Simulation summary

crystal & case & method & remark & result \\
\hline
Mo (110), bare & inhibitor layer of benzotriazole (bound by benzotriazole → C6H5N3*), A = 1.54 nm² per cell & optB88-vdW//r²SCAN+rVV10 & r2SCAN+rVV10 missed its lab check on layers' densities and losses; sensitive to the site & saturation coverage, until sites run out or further molecules gain over 2.2 eV less than the first 2.0 molecules per nm² \\
W (110), bare & inhibitor layer of (dimethylamino)trimethylsilane (bound by SiMe3(NMe2) → SiC5H14N* + ½ H2), A = 1.48 nm² per cell & optB88-vdW//r²SCAN+rVV10 & r2SCAN+rVV10 missed its lab check on layers' densities and losses & saturation coverage, until sites run out or further molecules gain over 1.2 eV less than the first 2.0 molecules per nm² \\
Si(100)-(2×1), with one H on each dimer atom & inhibitor layer of aniline (bound by aniline → C6H6N* + H*, opening a bond of the surface), 1.18 nm² cell & HSE06-D3(BJ)//r²SCAN+rVV10 & r2SCAN+rVV10 missed its lab check on layers' densities and losses; this layer may not form & saturation coverage, until sites run out or further molecules gain over 0.5 eV less than the first 3.4 molecules per nm² \\
amorphous Al2O3 with 7.2 OH per nm² & inhibitor layer of trimethoxy(phenyl)silane (bound by SiPh(OMe)3 + H* → SiC8H11O2* + CH4O), 1.11 nm² cell & optB88-vdW//r²SCAN+rVV10 & r2SCAN+rVV10 missed its lab check on layers' densities and losses; one patch of a glass that a learned potential made; sensitive to the site; the full layer is bonded otherwise than a lone molecule; the slab has a lower form & saturation coverage, until sites run out or further molecules gain over 1.2 eV less than the first 2.7 molecules per nm² \\
amorphous SiO2 with 4.1 OH per nm² & inhibitor layer of trimethoxy(phenyl)silane (bound by SiPh(OMe)3 + H* → SiC8H11O2* + CH4O), 1.45 nm² cell & rev-vdW-DF2//r²SCAN+rVV10 & r2SCAN+rVV10 missed its lab check on layers' densities and losses; one patch of a glass that a learned potential made; the slab has a lower form; this layer may not form & saturation coverage, until sites run out or further molecules gain over 0.5 eV less than the first 2.1 molecules per nm² \\
bare (100) face of TiN & inhibitor layer of benzenethiol (bound by PhSH → C6H5S* + ½ H2), A = 1.78 nm² per cell & optB88-vdW//r²SCAN+rVV10 & r2SCAN+rVV10 missed its lab check on layers' densities and losses & saturation coverage, until sites run out or further molecules gain over 1.1 eV less than the first 3.4 molecules per nm² \\
amorphous HfO2 surface bearing 6.7 OH groups per nm² & inhibitor layer of tris(dimethylamino)(methyl)silane (bound by SiMe(NMe2)3 + H* → SiC5H15N2* + C2H7N), A = 1.19 nm² per cell & HSE06-D3(BJ)//r²SCAN+rVV10 & r2SCAN+rVV10 missed its lab check on layers' densities and losses; one patch of a glass that a learned potential made; this layer may not form & saturation coverage, until sites run out or further molecules gain over 0.5 eV less than the first 1.7 molecules per nm² \\
Ru (0001), bare & inhibitor layer of aniline (bound by aniline → C6H6N* + ½ H2), A = 1.57 nm² per cell & rev-vdW-DF2//r²SCAN+rVV10 & r2SCAN+rVV10 missed its lab check on layers' densities and losses & saturation coverage, until sites run out or further molecules gain over 2.0 eV less than the first 2.5 molecules per nm² \\